| crystal | system | functional | remark | mean static electronic polarisability [Å3] |
|---|---|---|---|---|
| gaseous GaCl2(SMe) | name: dichloro(methanethiolato)gallium | ωB97M-V without VV10//ωB97X-D3(BJ) | not checked against measurements | 13.4 |
| gaseous ZrF2(NMe2) | name: (dimethylamido)difluorozirconium | ωB97M-V without VV10//ωB97X-D3(BJ) | not checked against measurements | 12.6 |
| gaseous InCl3(AsH3) | name: (arsine)trichloroindium | ωB97M-V without VV10//ωB97X-D3(BJ) | not checked against measurements | 16.6 |
| gaseous CHI | name: iodomethylene | ωB97M-V without VV10//ωB97X-D3(BJ) | not checked against measurements; a ground state's spin is unsure | 7.31 |
| gaseous Si(OMe)(OEt) | name: ethoxo(methoxo)silicon | ωB97M-V without VV10//ωB97X-D3(BJ) | not checked against measurements | 11.4 |
| gaseous WHF4 | name: tetrafluorohydridotungsten | ωB97M-V without VV10//ωB97X-D3(BJ) | not checked against measurements | 6.30 |
| gaseous CoCl3 | name: cobalt trichloride | ωB97M-V without VV10//ωB97X-D3(BJ) | not checked against measurements | 12.1 |
| gaseous Ir(CO)3(NO) | name: tricarbonyl(nitrosyl)iridium | ωB97M-V without VV10//ωB97X-D3(BJ) | not checked against measurements | 15.0 |
| gaseous AsHMe2 | name: dimethylarsine | ωB97M-V without VV10//ωB97X-D3(BJ) | not checked against measurements | 9.01 |
| gaseous AsF4 | name: arsenic tetrafluoride | ωB97M-V without VV10//ωB97X-D3(BJ) | not checked against measurements | 4.98 |
| gaseous Zn(Me-amd)2 | name: bis(N,N'-dimethylacetamidinato)zinc | ωB97M-V without VV10//ωB97X-D3(BJ) | not checked against measurements | 23.5 |
| gaseous Co(NMe2)2 | name: bis(dimethylamido)cobalt | ωB97M-V without VV10//ωB97X-D3(BJ) | not checked against measurements | 16.6 |
| gaseous InMe(NMe2) | name: (dimethylamido)(methyl)indium | ωB97M-V without VV10//ωB97X-D3(BJ) | not checked against measurements | 14.6 |
| gaseous InFBr | name: bromofluoroindium | ωB97M-V without VV10//ωB97X-D3(BJ) | not checked against measurements | 9.35 |
| gaseous SO2F2 | name: sulfuryl fluoride | ωB97M-V without VV10//ωB97X-D3(BJ) | not checked against measurements | 4.19 |
| gaseous GeH3(CF3) | name: (trifluoromethyl)germane | ωB97M-V without VV10//ωB97X-D3(BJ) | not checked against measurements | 7.14 |
| gaseous GaMe2(dmae) | name: (2-dimethylaminoethoxo)dimethylgallium | ωB97M-V without VV10//ωB97X-D3(BJ) | not checked against measurements | 16.9 |
| gaseous HfCp(OMe)2 | name: (cyclopentadienyl)dimethoxohafnium | ωB97M-V without VV10//ωB97X-D3(BJ) | not checked against measurements | 20.0 |
| gaseous MnOCl | name: chlorooxomanganese | ωB97M-V without VV10//ωB97X-D3(BJ) | not checked against measurements; spin-contaminated | 6.79 |
| gaseous WF3(OH) | name: trifluoro(hydroxo)tungsten | ωB97M-V without VV10//ωB97X-D3(BJ) | not checked against measurements | 7.14 |
| gaseous MoF2Cl2 | name: dichlorodifluoromolybdenum | ωB97M-V without VV10//ωB97X-D3(BJ) | not checked against measurements | 10.2 |
| gaseous ZnEt(tBu) | name: (tert-butyl)(ethyl)zinc | ωB97M-V without VV10//ωB97X-D3(BJ) | not checked against measurements | 15.6 |
| gaseous Rh(CO) | name: carbonylrhodium | ωB97M-V without VV10//ωB97X-D3(BJ) | not checked against measurements | 7.67 |
| gaseous Ge(OMe)2 | name: dimethoxogermanium | ωB97M-V without VV10//ωB97X-D3(BJ) | not checked against measurements | 9.82 |